First-principles data

the reaction Si(CH3)(N(C(CH3)(NCH(CH3)2))(CH(CH3)2))* → SiN(C(CH3)(NCH(CH3)2))(CH(CH3)2)* + CH3* on Co(0001) was studied in harmonic transition-state theory on r2SCAN+rVV10//rev-vdW-DF2 (remark: the same calculation in rev-vdW-DF2 missed its lab check on barriers; its magnetic state may differ from rev-vdW-DF2's), where its decadic logarithm of the forward rate coefficient in s⁻¹ at 200 °C equals -8.0, its decadic logarithm of the forward rate coefficient in s⁻¹ at 300 °C equals -4.4, its decadic logarithm of the forward rate coefficient in s⁻¹ at 400 °C equals -1.9 and its log10 kb (s⁻¹ per site, unit coverages) at 300 °C equals -4.3.
the reaction Ir(acac)(CO)2* → Ir(acac)(CO)* + CO* on Ir(211) precovered with 7.7 CO per nm² (1.82 nm² cell, acac: acetylacetonate) was studied in harmonic transition-state theory on RPBE//rev-vdW-DF2 (remark: an adsorbed state may be short-lived; it may split as it lands; may be too fast, as any rise to the separated fragments isn't counted; the reactant is unbound in this method, so this means little), where its decadic logarithm of the forward rate coefficient in s⁻¹ at 200 °C equals 11.3, its decadic logarithm of the forward rate coefficient in s⁻¹ at 300 °C equals 11.6 and its decadic logarithm of the forward rate coefficient in s⁻¹ at 400 °C equals 11.8.
Within harmonic transition-state theory on optB88-vdW//rev-vdW-DF2, the splitting of surface-bound MoH2 into surface-bound MoH and one hydrogen adatom on the molybdenum/silicon-terminated (110) face of tetragonal MoSi2 (remark: the same calculation in rev-vdW-DF2 missed its lab check on barriers) is found to have a decadic logarithm of the forward rate coefficient in s⁻¹ at 200 °C of 3.6, a decadic logarithm of the forward rate coefficient in s⁻¹ at 300 °C of 5.3, a decadic logarithm of the forward rate coefficient in s⁻¹ at 400 °C of 6.5 and a log10 kb (s⁻¹ per site, unit coverages) at 300 °C of 11.3.
the reaction SiCl3CH2CHCH2* → CH2CHCH2* + SiCl3* on Ni/Si-terminated NiSi(010) (axes b < a < c) was studied in harmonic transition-state theory on RPBE//rev-vdW-DF2 (remark: DFT didn't follow the whole path), where its decadic logarithm of the forward rate coefficient in s⁻¹ at 200 °C equals -1.8, its decadic logarithm of the forward rate coefficient in s⁻¹ at 300 °C equals 0.6, its decadic logarithm of the forward rate coefficient in s⁻¹ at 400 °C equals 2.3, its log10 kb (s⁻¹ per site, unit coverages) at 300 °C equals 0.2 and its log10 of the reactive sticking coefficient at 300 °C equals -13.1.
the dissociation of adsorbed MoBr4 into adsorbed MoBr3 and Br on C2H5-precovered Mo(110) (3.6 C2H5 per nm²) (1.12 nm² surface supercell) was studied in harmonic transition-state theory on rev-vdW-DF2 (remark: this method missed its lab check on clean surfaces' barriers; an adsorbed state may be short-lived; the saddle has no imaginary mode on a rigid slab; an earlier saddle may be higher; may be too fast, as any rise to the separated fragments isn't counted; further bonds break past the saddle), where its decadic logarithm of the forward rate coefficient in s⁻¹ at 200 °C equals 9.8, its decadic logarithm of the forward rate coefficient in s⁻¹ at 300 °C equals 10.3 and its decadic logarithm of the forward rate coefficient in s⁻¹ at 400 °C equals 10.7.
the reaction Ni(CH2CHCH2)(Cp)* → Ni(CH2CHCH2)* + (Cp)* on Al/Ni-terminated NiAl(110) precovered with 5.3 CH3 per nm² (0.94 nm² surface supercell) was studied in harmonic transition-state theory on optB88-vdW//rev-vdW-DF2 (remark: the same calculation in rev-vdW-DF2 missed its lab check on clean surfaces' barriers; the saddle has no imaginary mode on a rigid slab; a lower path may have been missed; DFT didn't follow the whole path; may be too fast, as any rise to the separated fragments isn't counted), where its decadic logarithm of the forward rate coefficient in s⁻¹ at 200 °C equals 0.6, its decadic logarithm of the forward rate coefficient in s⁻¹ at 300 °C equals 2.7, its decadic logarithm of the forward rate coefficient in s⁻¹ at 400 °C equals 4.1 and its log10 of the reactive sticking probability at 300 °C, assuming no blocking by the layer equals -7.2.
the reaction Ti(N(CH3)2)2Cl2* → Ti(N(CH3)2)2Cl* + Cl* on Al-terminated γ-TiAl(110) precovered with 6.6 H per nm² (1.37 nm² surface supercell) was studied in harmonic transition-state theory on rev-vdW-DF2 (remark: this method missed its lab check on clean surfaces' barriers; the layer rearranges into a lower form than its reference; counts from the reactant's rearranged layer; may be too fast, as any rise to the separated fragments isn't counted), where its decadic logarithm of the forward rate coefficient in s⁻¹ at 200 °C equals 7.5, its decadic logarithm of the forward rate coefficient in s⁻¹ at 300 °C equals 8.5 and its decadic logarithm of the forward rate coefficient in s⁻¹ at 400 °C equals 9.3.
Si2H6* dissociation to 2 SiH3* on NbSi2(10-12) (Si-terminated) with a preadsorbed N(CH3)2 coverage of 3.9 nm⁻² (1.53 nm² surface supercell) was studied in harmonic transition-state theory on RPBE//rev-vdW-DF2 (remark: the layer rearranges into a higher form than its reference, and a lower one may exist; an adsorbed state may be short-lived; an earlier saddle may be higher; the reactant is unbound in this method, so this means little), where its decadic logarithm of the forward rate coefficient in s⁻¹ at 200 °C equals 6.9, its decadic logarithm of the forward rate coefficient in s⁻¹ at 300 °C equals 7.7 and its decadic logarithm of the forward rate coefficient in s⁻¹ at 400 °C equals 8.3.
the surface reaction CH2C_ads → CH2_ads + C_ads at the Co/Si-terminated (110) surface of CoSi2 was studied in harmonic transition-state theory on rev-vdW-DF2 (remark: this method missed its lab check on barriers), where its decadic logarithm of the forward rate coefficient in s⁻¹ at 200 °C equals -2.7, its decadic logarithm of the forward rate coefficient in s⁻¹ at 300 °C equals 0.1, its decadic logarithm of the forward rate coefficient in s⁻¹ at 400 °C equals 2.0 and its log10 kb (s⁻¹ per site, unit coverages) at 300 °C equals 1.1.
Within harmonic transition-state theory on r2SCAN+rVV10//rev-vdW-DF2, the SiH4* → SiH3* + H* step on ruthenium(0001) carrying 3.1 preadsorbed N,N'-dimethylacetamidinate (Me-amd) ligands per nm² (1.59 nm² cell, Me-amd: N,N'-dimethylacetamidinate) (remark: the same calculation in rev-vdW-DF2 missed its lab check on clean surfaces' barriers; an adsorbed state may be short-lived; it may split as it lands) is found to have a decadic logarithm of the forward rate coefficient in s⁻¹ at 200 °C of 12.9, a decadic logarithm of the forward rate coefficient in s⁻¹ at 300 °C of 12.9 and a decadic logarithm of the forward rate coefficient in s⁻¹ at 400 °C of 12.9.
RhCl(CO)(ad) → RhCl(ad) + CO(ad) on RhSi(011) (MnP prototype, axis lengths b < a < c, Si-terminated) with Si precoverage 15.2 nm⁻² (1.58 nm² surface supercell) was studied in harmonic transition-state theory on optB88-vdW//rev-vdW-DF2 (remark: the same calculation in rev-vdW-DF2 missed its lab check on clean surfaces' barriers; an adsorbed state may be short-lived; the barrier may be too high, as the path starts above the reactants' lowest state), where its decadic logarithm of the forward rate coefficient in s⁻¹ at 200 °C equals 1.1, its decadic logarithm of the forward rate coefficient in s⁻¹ at 300 °C equals 3.2 and its decadic logarithm of the forward rate coefficient in s⁻¹ at 400 °C equals 4.7.
the reaction TiCl4* + SiI3* → TiCl3* + SiClI3* on the Si/Ti-terminated Ti5Si3(0001) surface was studied in harmonic transition-state theory on r2SCAN+rVV10//rev-vdW-DF2 (remark: the same calculation in rev-vdW-DF2 missed its lab check on barriers; run without spin, with rev-vdW-DF2's change with spin added; the program warned about an electronic state; close to its periodic image, so may depend on the cell's size; a much lower path may exist; the path's real top is probably higher; only an estimate, as no saddle converged), where its base-10 logarithm of the per-site forward rate constant in s⁻¹ at 200 °C and unit coverages equals -13.8, its base-10 logarithm of the per-site forward rate constant in s⁻¹ at 300 °C and unit coverages equals -9.2 and its base-10 logarithm of the per-site forward rate constant in s⁻¹ at 400 °C and unit coverages equals -5.9.
Within harmonic transition-state theory on r2SCAN+rVV10//rev-vdW-DF2, the reaction HF* → F* + H* on Al/Cu-terminated θ-CuAl2(101) (remark: the same calculation in rev-vdW-DF2 missed its lab check on barriers) is found to have a decadic logarithm of the forward rate coefficient in s⁻¹ at 200 °C of 12.7, a decadic logarithm of the forward rate coefficient in s⁻¹ at 300 °C of 12.5, a decadic logarithm of the forward rate coefficient in s⁻¹ at 400 °C of 12.3, a log10 kb (s⁻¹ per site, unit coverages) at 300 °C of -3.3 and a log10 of the reactive sticking coefficient at 300 °C of -0.1.
the reaction Si(CH3)2(OCH(CH2N(CH3)2)(CH3))* → dmap* + Si(CH3)2* on Ni(111) (dmap: 1-dimethylamino-2-propoxide) was studied in harmonic transition-state theory on r2SCAN+rVV10//rev-vdW-DF2 (remark: the same calculation in rev-vdW-DF2 missed its lab check on barriers), where its decadic logarithm of the forward rate coefficient in s⁻¹ at 200 °C equals 4.8, its decadic logarithm of the forward rate coefficient in s⁻¹ at 300 °C equals 6.3, its decadic logarithm of the forward rate coefficient in s⁻¹ at 400 °C equals 7.3 and its log10 kb (s⁻¹ per site, unit coverages) at 300 °C equals 5.1.
Within harmonic transition-state theory on r2SCAN+rVV10//rev-vdW-DF2, the reaction Ti(CH3C(CH3)O)* → Ti* + CH3C(CH3)O* on Si/Ti-terminated C54-TiSi2(131) (axes a < b < c) (remark: the same calculation in rev-vdW-DF2 missed its lab check on barriers) is found to have a decadic logarithm of the forward rate coefficient in s⁻¹ at 200 °C of -3.6, a decadic logarithm of the forward rate coefficient in s⁻¹ at 300 °C of -0.8, a decadic logarithm of the forward rate coefficient in s⁻¹ at 400 °C of 1.2 and a log10 kb (s⁻¹ per site, unit coverages) at 300 °C of 7.0.
the reaction CoCp2* → Co(cyclo[CCHCHCHCH])(Cp)* + H* on Co/Si-terminated CoSi(100) precovered with 10.2 H per nm² (1.56 nm² surface supercell) was studied in harmonic transition-state theory on RPBE//rev-vdW-DF2 (remark: includes a transfer of charge that depends on the cell, and is probably overstated; may be too fast, as any rise to the separated fragments isn't counted), where its decadic logarithm of the forward rate coefficient in s⁻¹ at 200 °C equals 2.3, its decadic logarithm of the forward rate coefficient in s⁻¹ at 300 °C equals 4.0 and its decadic logarithm of the forward rate coefficient in s⁻¹ at 400 °C equals 5.3.
the reaction Ir(C2H4)2(Cp)* → Ir(cyclo[CCHCHCHCH])(C2H4)2* + H* on Si-terminated IrSi(011) (axes b < a < c) was studied in harmonic transition-state theory on optB88-vdW//rev-vdW-DF2 (remark: the same calculation in rev-vdW-DF2 missed its lab check on barriers; the barrier may be far too high, as the path may not begin at the reactant's lowest pose), where its decadic logarithm of the forward rate coefficient in s⁻¹ at 200 °C equals 2.8, its decadic logarithm of the forward rate coefficient in s⁻¹ at 300 °C equals 4.7, its decadic logarithm of the forward rate coefficient in s⁻¹ at 400 °C equals 6.1 and its log10 of the reactive sticking coefficient at 300 °C equals -0.8.
Within harmonic transition-state theory on r2SCAN+rVV10//rev-vdW-DF2, the transfer of one CH3CH(CH2)CH3 ligand from adsorbed Al(CH3CH(CH2)CH3)2Cl to the Al/Ru-terminated RuAl(110) surface to leave adsorbed Al(CH3CH(CH2)CH3)Cl (remark: the same calculation in rev-vdW-DF2 missed its lab check on barriers; the slab's lower magnetic state isn't used) is found to have a decadic logarithm of the forward rate coefficient in s⁻¹ at 200 °C of 10.4, a decadic logarithm of the forward rate coefficient in s⁻¹ at 300 °C of 10.9, a decadic logarithm of the forward rate coefficient in s⁻¹ at 400 °C of 11.2, a log10 kb (s⁻¹ per site, unit coverages) at 300 °C of 6.9 and a log10 of the reactive sticking coefficient at 300 °C of 0.0.
Within harmonic transition-state theory on optB88-vdW//rev-vdW-DF2, the reaction SiH3N(CH3)2* → SiH2N(CH3)2* + H* on Ru/Si-terminated CsCl-type RuSi(110) precovered with 2.1 tmm per nm² (0.97 nm² cell, tmm: trimethylenemethane) (remark: the same calculation in rev-vdW-DF2 missed its lab check on clean surfaces' barriers; an adsorbed state may be short-lived; it may split as it lands; may be too fast, as any rise to the separated fragments isn't counted) is found to have a decadic logarithm of the forward rate coefficient in s⁻¹ at 200 °C of 10.5, a decadic logarithm of the forward rate coefficient in s⁻¹ at 300 °C of 11.1 and a decadic logarithm of the forward rate coefficient in s⁻¹ at 400 °C of 11.4.
the reaction Ni(CH2CHCH2)(Cp)* → Ni(CH2CHCH)(Cp)* + H* on Si-terminated NiSi2(111) precovered with 5.2 I per nm² (1.15 nm² surface supercell) was studied in harmonic transition-state theory on rev-vdW-DF2 (remark: this method missed its lab check on clean surfaces' barriers; the barrier may be too high, as the path starts above the reactants' lowest state; the barrier may be too low, as DFT didn't follow the whole path; may be too fast, as any rise to the separated fragments isn't counted), where its decadic logarithm of the forward rate coefficient in s⁻¹ at 200 °C equals 4.8, its decadic logarithm of the forward rate coefficient in s⁻¹ at 300 °C equals 6.2 and its decadic logarithm of the forward rate coefficient in s⁻¹ at 400 °C equals 7.2.
Within harmonic transition-state theory on RPBE//rev-vdW-DF2, the reaction RhCp(CO)2* → Rh(CO)2* + (Cp)* on Rh(211) precovered with 11.2 H per nm² (1.78 nm² surface supercell) (remark: an adsorbate's ring lies on the surface, and has nearly left its metal; only an estimate, as no saddle converged; may be too fast, as any rise to the separated fragments isn't counted) is found to have a decadic logarithm of the forward rate coefficient in s⁻¹ at 200 °C of 8.1, a decadic logarithm of the forward rate coefficient in s⁻¹ at 300 °C of 9.0 and a decadic logarithm of the forward rate coefficient in s⁻¹ at 400 °C of 9.6.
TiI4* → TiI3* + I* on the Al-terminated Al3Ti(110) surface with 3.6 CH3CH(CH2)CH3/nm² preadsorbed (1.4 nm² surface supercell) was studied in harmonic transition-state theory on r2SCAN+rVV10//rev-vdW-DF2 (remark: the same calculation in rev-vdW-DF2 missed its lab check on clean surfaces' barriers; it may split as it lands; may be too fast, as any rise to the separated fragments isn't counted), where its decadic logarithm of the forward rate coefficient in s⁻¹ at 200 °C equals 5.3, its decadic logarithm of the forward rate coefficient in s⁻¹ at 300 °C equals 6.6 and its decadic logarithm of the forward rate coefficient in s⁻¹ at 400 °C equals 7.5.
the reaction Hf(MeCp)(NH)* → Hf(MeCp)* + NH* on Hf/N-terminated HfN(100) was studied in harmonic transition-state theory on RPBE//rev-vdW-DF2, where its decadic logarithm of the forward rate coefficient in s⁻¹ at 200 °C equals -9.9, its decadic logarithm of the forward rate coefficient in s⁻¹ at 300 °C equals -5.9, its decadic logarithm of the forward rate coefficient in s⁻¹ at 400 °C equals -3.1 and its log10 kb (s⁻¹ per site, unit coverages) at 300 °C equals 6.4.
the reaction H2* + F* → HF* + H* on Al-terminated D023-ZrAl3(110) was studied in harmonic transition-state theory on r2SCAN+rVV10//rev-vdW-DF2 (remark: the same calculation in rev-vdW-DF2 missed its lab check on barriers; no saddle was found on the path), where its base-10 logarithm of the per-site forward rate constant in s⁻¹ at 200 °C and unit coverages equals -6.0, its base-10 logarithm of the per-site forward rate constant in s⁻¹ at 300 °C and unit coverages equals -3.0, its base-10 logarithm of the per-site forward rate constant in s⁻¹ at 400 °C and unit coverages equals -0.8 and its log10 kb (s⁻¹ per site, unit coverages) at 300 °C equals 12.0.